Task: estimate the r²SCAN+rVV10 result for La2ZnSnSe5 (Cmc2_1).
Answer: effective mass of electrons 1.20 m0

Task: estimate the DFT-r2SCAN result for CaPt2ZnSi2 (P-3m1).
Answer: worst-axis ρ_0λ 84.7 ×10⁻¹⁶ Ω m²

Task: estimate the DFT-r2SCAN result for La2NiPd3Al2 (P3m1).
Answer: λ_dip (reflectance) 480 nm and minimum reflectance of the dip 41 %

Q: What does DFT-r2SCAN give for BaP2TeO8 (R32)?
A: The energy above the convex hull is 79 meV atom⁻¹, the cohesive energy per atom is 5.07 eV per atom, the crystal density is 4.56 g/cc and the E_form (SOC) is -2.247 eV per atom.

Q: What does DFT-r2SCAN give for ScFe2Ga (Pmma)?
A: The Sc 3d PDOS at E_F (states/eV/Sc atom) is 0.66, the Fe 3d PDOS at E_F (states/eV/Fe atom) is 0.49, the Ga 4s PDOS at E_F (states/eV/Ga atom) is 0.045 and the Ga 4p PDOS at E_F (states/eV/Ga atom) is 0.31.

Task: estimate the DFT-r2SCAN result for recoil-free γ-ray resonance absorption by ruthenium-99 in Ti2V2Ru (I4/mmm).
Answer: Ru isomer shift relative to Ru metal 0.05 mm/s, quadrupolar coupling constant at the Ru nucleus -0.23 mm/s, zz component of the Ru electric-field-gradient tensor in its principal axis system -2.98 ×10²¹ V/m² and asymmetry parameter of the electric field gradient at Ru 0.38

Task: estimate the r²SCAN+rVV10 shifted to the HSE06 gap result for Ba3PbBr4F4 (P4mm).
Answer: refractive index n (λ → ∞) 1.88, high-frequency dielectric constant 3.54, refractive index n (λ = 589 nm) 1.92, birefringence in the long-wavelength limit 0.028, optical anisotropy Δn (589 nm) 0.032 and constringence 31

Task: estimate the r²SCAN+U result for Rb2CuZnF6 (Pmmm).
Answer: closest Cu–F contact distance 1.99 Å, closest Zn–F contact distance 1.99 Å and closest Rb–F contact distance 2.87 Å

Q: What does DFT-r2SCAN give for Ti2Fe3Sn2 (R3m)?
A: The net spin moment is 0.00 μB/atom.

Q: What does r²SCAN+rVV10 give for C10H10N6 (P-1)?
A: The ratio of bulk to shear moduli (K/G) is 2.26, the longitudinal speed of sound is 3.53 km s⁻¹, the transverse speed of sound is 1.86 km s⁻¹, the average speed of sound is 2.08 km s⁻¹, the Debye temperature θ_D is 293 K and the κ_ph,min is 0.90 W/m·K.

Task: estimate the r²SCAN+rVV10 result for AgC2S2O6F6 (P-1).
Answer: mean-field critical temperature 172 K, paramagnetic Curie temperature θ_p -166 K, spin wave (SW) bandwidth W_SW 91 meV and maximum magnon propagation speed 65 km s⁻¹

Q: What does DFT-r2SCAN give for YPt2Al (Pnma)?
A: The interband ε_2 at 3 eV is 13 and the interband ε_2 at 5 eV is 6.2.